First-principles data

At the DFT (PBEsol) level, Dy2FeRu3Si4 (space group C222) shows a DOS within ~0.2 eV of EF of 1.650 states/eV per atom, a degree of spin polarisation around EF of -66.31 % and a largest local magnetic moment (spin contribution) of 4.683 Bohr magnetons.
At the r2SCAN meta-GGA level, Sc5BiSe4 (space group Immm) (under biaxial strain of -0.5% in the (001) plane) shows a DOS within ~0.2 eV of EF of 0.561 states/eV per atom, an E_strained − E_unstrained of 0.474 meV/atom and a half-trace of the in-plane stress tensor (compression negative) of -0.747 GPa.